When Pu2Pt2Pb [P4/mbm] is calculated with PET-OMat-S (machine-learned potential), the elastic constant C44 is 33.33 GPa, the Poisson's ratio (Hill average) is 0.353, the longitudinal speed of sound in a polycrystal is 2.975 km/s, the transverse speed of sound in a polycrystal is 1.417 km/s and the elastic Debye temperature is 166.3 K. We ran hybrid DFT (HSE06) on SnNiCu₂ [P4/mmm] and found that its density of states within about 0.2 eV of the Fermi level is 0.300 states/eV per atom and its mean Fermi velocity is 10.16 10⁵ m/s.